First-principles data

- Cs2ZnOs(CN)6 (Fm-3m, #225): r²SCAN atomic volume 19 Å³ per atom
- KNpTiO5 (C2/c): HSE06 theoretical Eg (direct) 2.73 eV
- Nb4ZnB (P4/mcc, #124): r²SCAN Nb 4d orbital occupancy per atom 4.3, occupied Nb 4d band center relative to the Fermi level -1.98 eV, Zn 3d orbital occupancy per atom 9.9, occupied Zn 3d band center relative to the Fermi level -7.20 eV, B 2p orbital occupancy per atom 2.5, occupied B 2p band center relative to the Fermi level -3.05 eV
- matlockite (PbClF) (P4/nmm): r²SCAN electron effective mass in the ab plane 0.54 m_e, electron m* (∥ c) 0.34 m_e
- C18H11IN2O (P-1, #2): r²SCAN+rVV10 shifted to the HSE06 gap refractive index at 589 nm in a direction 18° from the a axis 1.64, RI at 589 nm (vibration direction 27° from b) 2.19, refractive index (589 nm, 31° from c) 2.71
- Na3CuH4 (Pmn2_1, #31): r²SCAN energy separation between the two highest valence bands 0.17 eV
- ScTaGe (P4/nmm, #129): r²SCAN ε″ (interband, 3 eV) 16, ε″ (interband, 5 eV) 7.4
- AgScS2 (R3m, #160): r²SCAN average Bader volume of Ag 19.2 Å^3, average Bader volume of Sc 10.0 Å^3, average Bader volume of S 24.5 Å^3